Crystal, Space group, Case, Theory, Remark, Result
Ni₂ScLi₃, "Cm, #8", -, r²SCAN, -, mass per unit volume 3.00 g/cm3; signed distance to the hull of all other phases (positive above) 29 meV/atom; E_coh per atom 3.23 eV per atom; density of states at the Fermi level 0.55 per eV per atom
Mn₆Ta₅TiC₂, "I4₁md, #109", -, r²SCAN, -, shear modulus of elasticity 128 GPa; Young's modulus 300 GPa
Cu₂PtTi, "P2₁/m, #11", -, r²SCAN, -, ΔHf -0.44 eV per atom
ZrPdO₃, "P1̄, #2", -, r²SCAN, -, ΔHf -2.37 eV per atom
CrSbO₄ (chromium antimonate), "Pna2₁, #33", -, r2SCAN+U, -, mass per unit volume 6.18 g/cm3; signed distance to the hull of all other phases (positive above) 32 meV/atom
Ag₂GeS₃, "Cmc2₁, #36", -, G0W0 with the Wannier-Mott model (from r2SCAN), with the binding by the Wannier-Mott model, energy of the lowest-lying direct excitonic state at the G₀W₀+BSE level 1.75 eV
LuYMoFe3, P63mc, "double counting: fixed, bands: r2scan, kelvin: 600", r2SCAN+DMFT at 600 K with a fixed double counting, -, magnetic-ion contribution to the states at the poorer edge of the DMFT gap (0 if there is no gap or a wide band sets it) 0.00 %
Th₂Ag₂N₂TeSe(112̄0) surface, "R3m, #160", -, r²SCAN, -, γ_surf 0.64 J/m2